{"compound": "tetragonal polymorph of HfO2 (P42/nmc) with 3.12% of its cation sites taken by Al and 3.12% by Nb", "system": "relaxed lattice parameters and positions (zero stress), one Hf30AlNbO64 SQS, no configurational averaging", "method": "DFT-LDA", "remark": "the same calculation in r2SCAN+rVV10 missed its lab check; the cell is held, and may deform if free; functionals disagree widely", "mean static k value at fixed strain": 62.0, "minimum principal value of the static relative permittivity tensor at fixed strain": 18.6, "intermediate principal clamped static permittivity ε^S": 78.8, "highest principal static relative permittivity at constant strain": 88.6}